Task: estimate the PBEsol result for BaGe$_{2}$Rh$_{2}$ in I4/mmm (on the lattice of BaAg2Ge2).
Answer: density of states within about 0.2 eV of the Fermi energy 0.827 states/eV per atom, free-carrier plasma energy averaged over all directions 4.089 eV, Drude ħω_p (ab-plane component) 4.169 eV, Drude plasma energy ħω_p along the c axis 3.924 eV, product of resistivity and electron mean free path, averaged over directions 12.45 10⁻¹⁶ Ω m² and resistivity–mean free path product in the basal plane 10.79 10⁻¹⁶ Ω m²

Task: estimate the MACE-MPA-0 (machine-learned potential) result for Lu2Ge2O7 in C2/m.
Answer: enthalpy of formation -2.82 eV/atom

Task: estimate the MACE-MPA-0 (machine-learned potential) result for Al$_{5}$Ni$_{4}$Ru in P4/mmm.
Answer: enthalpy of formation -0.67 eV/atom

Q: What does vdW-DF-cx give for ZrTa2Si2 in P4/mbm?
A: The density of states within about 0.2 eV of the Fermi energy is 0.245 states/eV per atom.

Q: What does rev-vdW-DF2 give for CuMgRhSn in F$\bar{4}$3m?
A: The density of states within about 0.2 eV of the Fermi energy is 0.412 states/eV per atom and the average Fermi velocity is 7.933 10⁵ m/s.

Task: estimate the PET-OMAD-S (machine-learned potential) result for InGa2NAs2 in Cm.
Answer: θ$_{D}$ from elastic constants 318.6 K

Q: What does PBEsol give for YNbGe in P4/nmm (remark: doubtful: the cell is unstable against strain in DFT)?
A: The elastic stiffness constant C$_{11}$ is 118.6 GPa, the elastic stiffness constant C$_{12}$ is 143.9 GPa, the elastic stiffness constant C$_{13}$ is 67.96 GPa, the elastic stiffness constant C$_{33}$ is 192.5 GPa and the elastic stiffness constant C$_{44}$ is 65.52 GPa.

Task: estimate the PBEsol result for In$_{4}$NSb$_{3}$ in P3m1 (remark: without LO-TO splitting).
Answer: ω$_{max}$(Γ) 492 cm-1

Task: estimate the r²SCAN result for Be2Cd3S3Se2 in R3m.
Answer: lowest zone-center optical phonon frequency (negative if imaginary) 21.06 cm-1

Q: What does r2SCAN+D3(BJ) give for ordered Ti$_{2}$Sn$_{0.5}$Ge$_{0.5}$AsTe$_{2}$ in I$\bar{4}$2m (at 6 GPa)?
A: The density of states within about 0.4 eV of the Fermi energy is 0.449 states/eV per atom.

Task: estimate the r2SCAN-L result for Bi$_{3}$CuO$_{6}$ in P2/m.
Answer: volume 14.7 Å³/atom

Task: estimate the r²SCAN result for Ga$_{2}$MgTi in P4/mmm (+0.8% uniaxial strain along [001]) (remark: without LO-TO splitting).
Answer: ω$_{max}$(Γ) 328 cm-1

Q: What does rVV10 give for Mn$_{3}$Se$_{8}$V in P$\bar{3}$m1?
A: The volume is 21.2 Å³/atom.

Task: estimate the r²SCAN result for HgI$_{3}$PZn$_{2}$ in Pm.
Answer: hole conductivity effective mass (directional harmonic mean) 0.526 m0

Task: estimate the PBEsol+DMFT result for CaRh$_{2}$SnTl in I4mm (at 5 GPa).
Answer: max. long-lived d moment (PM state) 0.025 μ_B, largest instantaneous d-shell moment m$_{inst}$ 1.139 μ_B and quasiparticle mass renormalization 1.077

Q: What does r²SCAN give for Li2MgCdN2 in R3m?
A: The enthalpy of formation is -0.45 eV/atom.

Task: estimate the DD-r2SCANH result for rock-salt SrO in Fm-3m (+1.6% biaxial strain in the (001) plane, other dimensions held).
Answer: theoretical E$_{g}$^dir 6.218 eV
Experiment gives unstrained SrO (NaCl type, Fm-3m) a smallest direct gap of 5.79 eV (single crystal, 2 K, direct gap at X point).

Task: estimate the HISS result for BaAu2InS4 in I222.
Answer: density of states within about 0.2 eV of the Fermi energy 0.260 states/eV per atom

Task: estimate the PBEsol result for In2HfZn3 in P4/mmm.
Answer: density of states within about 0.2 eV of the Fermi energy 0.378 states/eV per atom

Task: estimate the r²SCAN result for AgPdY$_{2}$ in P4/mmm (remark: doubtful).
Answer: density of states within about 0.2 eV of the Fermi energy 0.643 states/eV per atom

Q: What does PET-OMAD-S (machine-learned potential) give for SeSr$_{3}$Te$_{2}$ in P$\bar{3}$m1?
A: The enthalpy of formation is -1.84 eV/atom.

Task: estimate the HSE06 result for Cd$_{2}$HgTe$_{6}$Zn$_{3}$ in P3m1.
Answer: theoretical E$_{g}$^dir 1.188 eV

Q: What does PBEsol give for VTaRh6 in P4/mmm?
A: The density of states within about 0.2 eV of the Fermi energy is 0.519 states/eV per atom, the Hill shear modulus is 171.4 GPa, the aggregate Young's modulus Y (VRH) is 429.6 GPa, the elastic stiffness constant C$_{11}$ is 543.9 GPa, the elastic stiffness constant C$_{12}$ is 122.6 GPa and the elastic stiffness constant C$_{13}$ is 206.2 GPa.

Q: What does r2SCAN+rVV10 give for Ir2RhP3I5Cl in Cm (remark: doubtful: it includes the strain energy of another functional's geometry)?
A: The enthalpy of formation is -0.53 eV/atom.